Calculated properties

When thallium(I) carbonate (C2/m) (+3% biaxial strain in the (010) plane) is calculated with SevenNet-0 (machine-learned potential) (remark: doubtful: it relaxed to a cell whose proportions differ from the given one's by over 8%), the total energy per atom referenced to zero strain is 2.747 meV/atom and the average in-plane stress (tensile positive) is 0.753 GPa.